Simulation summary

Formula; Case; Functional; Unpaired-spin count for q = +2; Unpaired-spin count for q = -1; Unpaired-spin count for q = -2
spinel ZnRh₂O₄; native Zn interstitial; r²SCAN with HSE06 band edges; 0.00; 1; 0.00